{"formula": "Cu3Al5(100) surface", "sg": "C2/m, monoclinic", "case": "13.9 Å slab", "xc": "EAM (force field)", "γ_surf [J/m^2]": 1.18}
{"formula": "Zr2InN(001) surface", "sg": "Cmcm, orthorhombic", "case": "6.9 Å slab", "xc": "HSE06", "remark": "doubtful: it includes the strain energy of another functional's geometry", "γ_surf [J/m^2]": 1.30}
{"formula": "CdZnSSe(010) surface", "sg": "Pm, monoclinic", "case": "6.0 Å slab", "xc": "vdW-DF-cx", "remark": "doubtful: it includes the strain energy of another functional's geometry", "γ_surf [J/m^2]": 0.53}
{"formula": "TiMoSi(001) surface", "sg": "Pnma, orthorhombic", "case": "4.0 Å slab", "xc": "HISS", "remark": "doubtful: it includes the strain energy of another functional's geometry", "γ_surf [J/m^2]": 2.93}
{"formula": "Hf4AuS8", "sg": "F-43m", "case": "(001) surface, 15.6 Å film", "xc": "r²SCAN", "remark": "doubtful: it includes the strain energy of another functional's geometry", "γ_surf [J/m^2]": 0.44}
{"formula": "TiTaMoAl(110) surface", "sg": "P4mm, tetragonal", "case": "4.6 Å slab", "xc": "rev-vdW-DF2", "remark": "doubtful: it includes the strain energy of another functional's geometry", "γ_surf [J/m^2]": 2.32}
{"formula": "Sc5As4Se", "sg": "I4/m", "case": "(110) surface, 12.1 Å film", "xc": "r2SCAN+D3(BJ)-ATM", "γ_surf [J/m^2]": 1.40}
{"formula": "Ca2Ti2SnO8(110) surface", "sg": "C2/m, monoclinic", "case": "15.8 Å slab", "xc": "LDA+U", "remark": "doubtful: it includes the strain energy of another functional's geometry", "γ_surf [J/m^2]": 1.22}
{"formula": "NiB(110) surface", "sg": "Pnma, orthorhombic", "case": "7.8 Å slab", "xc": "GGA-PBEsol", "γ_surf [J/m^2]": 2.28}
{"formula": "Au6GeBi2(0001) surface", "sg": "P-3m1, trigonal", "case": "11.6 Å slab", "xc": "PET-OMAD-S (machine-learned potential)", "γ_surf [J/m^2]": 0.74}
{"formula": "orthorhombic CsAgCl2(001) surface", "case": "5.5 Å slab", "xc": "GGA-PBEsol", "γ_surf [J/m^2]": 0.14}
{"formula": "YPtAg(010) surface", "sg": "Cmcm, orthorhombic", "case": "9.5 Å slab", "xc": "BEEF-vdW", "remark": "doubtful: it includes the strain energy of another functional's geometry", "γ_surf [J/m^2]": 1.51}
{"formula": "Pb2CdSe3(10-10) surface", "sg": "P-3m1, trigonal", "case": "3.6 Å slab", "xc": "vdW-DF-C09", "remark": "doubtful: it includes the strain energy of another functional's geometry", "γ_surf [J/m^2]": 0.64}
{"formula": "BaIr(11-20) surface", "sg": "P6_3/mmc, hexagonal", "case": "10.9 Å slab", "xc": "r2SCAN+SOC", "remark": "doubtful: it includes the strain energy of another functional's geometry", "γ_surf [J/m^2]": 0.69}
{"formula": "YPt2Ge(001) surface", "sg": "Pnma, orthorhombic", "case": "8.3 Å slab", "xc": "GGA-PBEsol", "γ_surf [J/m^2]": 1.47}
{"formula": "MgScHfFe(110) surface", "sg": "P4mm, tetragonal", "case": "4.3 Å slab", "xc": "GGA-PBEsol", "γ_surf [J/m^2]": 1.38}
{"formula": "CoCu5Al4(010) surface", "sg": "C2/m, monoclinic", "case": "5.9 Å slab", "xc": "GGA-PBEsol", "γ_surf [J/m^2]": 1.59}
{"formula": "Bi2Te2Se", "sg": "P21/m", "case": "(010) surface, 10.8 Å film", "xc": "LDA", "remark": "doubtful: it includes the strain energy of another functional's geometry", "γ_surf [J/m^2]": 0.45}
{"formula": "SrCaGa2(110) surface", "sg": "Amm2, orthorhombic", "case": "9.1 Å slab", "xc": "HSE12", "remark": "doubtful: it includes the strain energy of another functional's geometry", "γ_surf [J/m^2]": 0.67}
{"formula": "SrPt2As2(010) surface", "sg": "P2_1/c, monoclinic", "case": "8.9 Å slab", "xc": "mBEEF", "remark": "doubtful: it includes the strain energy of another functional's geometry", "γ_surf [J/m^2]": 0.65}
{"formula": "HfZrSbAs", "sg": "P-3m1", "case": "(11-20) surface, 9.7 Å film", "xc": "vdW-DF3-opt1", "remark": "doubtful: it includes the strain energy of another functional's geometry", "γ_surf [J/m^2]": 1.67}
{"formula": "rock-salt GaN(110) surface", "sg": "Fm-3m, cubic", "case": "7.5 Å slab", "xc": "r²SCAN", "γ_surf [J/m^2]": 2.17}
{"formula": "TiMo2RuN4(11-20) surface", "sg": "P-3m1, trigonal", "case": "4.3 Å slab", "xc": "HSE06", "remark": "doubtful: it includes the strain energy of another functional's geometry", "γ_surf [J/m^2]": 2.33}
{"formula": "Ti2Co3Ge(10-10) surface", "sg": "P6_3/mmc, hexagonal", "case": "8.3 Å slab", "xc": "r²SCAN", "γ_surf [J/m^2]": 2.77}
{"formula": "Tl2PdClBr3(010) surface", "sg": "Amm2, orthorhombic", "case": "15.2 Å slab", "xc": "r2SCAN+SOC", "remark": "doubtful: it includes the strain energy of another functional's geometry", "γ_surf [J/m^2]": 0.17}
{"formula": "ZrCoGa", "sg": "P-62m", "case": "(10-10) surface, 13.9 Å film", "xc": "r²SCAN", "γ_surf [J/m^2]": 2.03}
{"formula": "PdCuIn4(100) surface", "sg": "I422, tetragonal", "case": "9.9 Å slab", "xc": "PET-OMAD-S (machine-learned potential)", "γ_surf [J/m^2]": 0.83}
{"formula": "RhGaSb(110) surface", "sg": "F-43m, cubic", "case": "6.5 Å slab", "xc": "PET-OMat-S (machine-learned potential)", "γ_surf [J/m^2]": 0.75}
{"formula": "YScCu2O4(11-20) surface", "sg": "P-3m1, trigonal", "case": "5.0 Å slab", "xc": "optPBE-vdW", "remark": "doubtful: it includes the strain energy of another functional's geometry", "γ_surf [J/m^2]": 1.18}
{"formula": "Rb2Ni3S4(110) surface", "sg": "Fmmm, orthorhombic", "case": "10.0 Å slab", "xc": "WC", "remark": "doubtful: it includes the strain energy of another functional's geometry", "γ_surf [J/m^2]": 0.91}
{"formula": "Sr2AgBi(110) surface", "sg": "Fm-3m, cubic", "case": "8.4 Å slab", "xc": "r2SCAN+D4", "γ_surf [J/m^2]": 0.59}
{"formula": "MgTaNi2(110) surface", "sg": "P4/mmm, tetragonal", "case": "8.7 Å slab", "xc": "GGA-PBEsol", "γ_surf [J/m^2]": 1.80}